Within DFT (r2SCAN), LiYb2AlSn2 (P-6m2) is found to have a formation energy per atom of -0.56 eV atom⁻¹.
F4MnO2Ta (P1) was studied in r²SCAN+U, where its V/N equals 14.0 Å3/atom.
Within hybrid DFT (HSE06), As3Cs3Na2Rb4 (P-3m1) is found to have a calculated band-gap energy of 1.42 eV.
Within r²SCAN+rVV10, F4MoO6V2 (P21) is found to have a formation energy ΔE_cp relative to the most competing phases of 39 meV atom⁻¹ and an electronic DOS g(E_F) of 0.11 per eV per atom.
cubic Rb3Sb was studied in HSEsol, where its calculated minimum direct band gap equals 1.35 eV, its mass density equals 3.80 g/cm^3 and its formation energy ΔE_cp relative to the most competing phases equals 20 meV atom⁻¹. Experimentally, it has a band gap of 1.0 eV (β). Experimentally, Rb3Sb (cubic) has a density of 3.64 g/cm³ (X-ray density).
Within r²SCAN+U+rVV10, Br4CrNi (Pc) is found to have a largest atomic magnetic moment of 3.57 μ_B, a magnetization of 0.16 T and a lowest energy among non-FM spin configurations, referenced to FM of -16.1 meV per magnetic atom.
TaN (C2/m) (no spin) was studied in DFT (r2SCAN), where its calculated band-gap energy equals 0.00 eV. As measured, TaN (ε, hexagonal, P-62m) has a band gap of 0 eV (a metal, no gap).
Ba3O9Tc2Ti (Amm2) was studied in DFT (r2SCAN), where its V/N equals 13.1 Å3/atom.
C20Sb3O2F5 (P1) was studied in r²SCAN+rVV10, where its mass density equals 3.41 g/cm^3, its formation energy ΔE_cp relative to the most competing phases equals 24 meV atom⁻¹, its cohesive energy E_c equals 6.46 eV atom⁻¹ and its electronic DOS g(E_F) equals 0.00 per eV per atom.
CuNiTi (I4mm) was studied in DFT (r2SCAN), where its bulk modulus equals 175 GPa.
Within r²SCAN+U, Co2FeO12Sb3 (P21212) is found to have a maximum altermagnetic splitting ΔE_max of 0.14 eV, an average altermagnetic spin splitting of 0.023 eV and a stabilization energy of the best altermagnetic state over the best non-altermagnetic state of 0.0 meV per magnetic atom.
NbSeCl (P63mc) was studied in r²SCAN+rVV10, where its mass density equals 5.47 g/cm^3, its formation energy ΔE_cp relative to the most competing phases equals 16 meV atom⁻¹ and its cohesive energy E_c equals 4.89 eV atom⁻¹.